Computed values

The 197Au Mössbauer spectrum of Sr-Au-Al compound Sr3Au2Al7 (R-3m, No. 166) was studied in r²SCAN, where its quadrupole splitting (Au) equals -1.88 mm/s, its field gradient Vzz (Au) equals -17.7 ×10²¹ V/m² and its field gradient's asymmetry (Au) equals 0.00.

Mo2PtC (molybdenum platinum carbide) (P-3m1, No. 164) was studied in r²SCAN, where its field gradient Vzz (Pt) equals -1.99 ×10²¹ V/m² and its field gradient's asymmetry (Pt) equals 0.00.